DFT results

Formula  Space group  System  Method  Result  lab value
Na3WN3 (sodium tungsten nitride)  Cc, no. 9  -  hybrid DFT (HSE06)  computed VBM–CBM gap 2.88 eV  -
LaNbSi3 (lanthanum niobium silicide)  P63/mmc, no. 194  -  DFT (r2SCAN)  elastic shear modulus 80 GPa; Young's modulus of elasticity 196 GPa  -
Mg5Rh6Ge (magnesium rhodium germanide)  Immm, no. 71  -  DFT (r2SCAN)  magnetic moment 0.00 μB/atom  -
FeCo3Ga4 intermetallic  P4/mmm, no. 123  (1 1 0) slab  DFT (r2SCAN)  r²SCAN adsorption energy of O -0.17 eV; r²SCAN adsorption energy of N -0.01 eV; r²SCAN adsorption energy difference ΔE_N* − ΔE_O* 0.156 eV  -
Na3GeSe3  P21/c, no. 14  -  r2SCAN+rVV10  ρ_calc 3.60 g cm⁻³; energy relative to competing phases -1 meV/atom; cohesion energy 3.25 eV/atom  -
KCuO (potassium copper oxide)  Cmcm, no. 63  neutral missing O atom (v_O), oxygen chemical potential at its upper limit  DFT (r2SCAN)  formation energy 4.12 eV  -
Sr6SnO8 (strontium tin oxide)  Fm-3m, no. 225  -  DFT (r2SCAN)  electronic part of the relative permittivity at the r²SCAN level 3.34  -
ScInTe3 (scandium indium telluride)  Cmc21, no. 36  -  r2SCAN+rVV10  elastic shear modulus 14 GPa; Young's modulus of elasticity 36 GPa  -
Mg3N2 (magnesium nitride)  P-3m1, no. 164  -  DFT (r2SCAN)  ρ_calc 2.93 g cm⁻³; energy relative to competing phases 133 meV/atom; cohesion energy 3.73 eV/atom  Mg3N2 (Ia-3): cohesive energy 439.58 kcal/mol (0 K); Mg3N2 (cubic, Ia-3): density 2.71 g/cm³ (298 K)
Y6MnTe2  P-62m  -  DFT (r2SCAN)  largest site-resolved magnetic moment 3.65 Bohr magnetons; magnetic polarization J 0.03 T; unsigned degree of spin polarisation at EF 19 %; energy by which FM order is favored over the best competing order 39 meV per magnetic atom  -
Mg2IrCu3 intermetallic  R-3m, no. 166  (10-11) slab  DFT-PBEsol  electron work function 3.63 eV  -
Hf4PdCu intermetallic  Cmmm, no. 65  (1 0 0) slab  DFT (r2SCAN)  surface energy 2.00 J/m^2  -
Ba2HfO4  I4/mmm  -  an optimally tuned hybrid (PBE-based)  tuned percentage of short-range HF exchange 24.1 %; spread of the WF selected for tuning 1.63 Å²  -
Li3Ca2SbO6  Fddd, no. 70  -  hybrid DFT (HSE06)  computed VBM–CBM gap 5.11 eV  -
K2PtAs2 (potassium platinum arsenide)  Cmcm, no. 63  interstitial H (H_i)  the study of a defect in DD-RSH-CAM (with r2SCAN's lattice and size correction)  donor level below the CBM (DD-RSH-CAM) 0.73 eV; defect acceptor level above the VBM (DD-RSH-CAM) 0.80 eV; depth of the deepest CTL from the closest band edge (DD-RSH-CAM functional) 0.73 eV; H⁺ interstitial formation energy for EF at the top of the valence band (DD-RSH-CAM, chemical potential set by H2 gas) 0.67 eV  -
Ba2P2S6  P21/c, no. 14  -  DFT (r2SCAN)  elastic shear modulus 13 GPa; Young's modulus of elasticity 34 GPa  -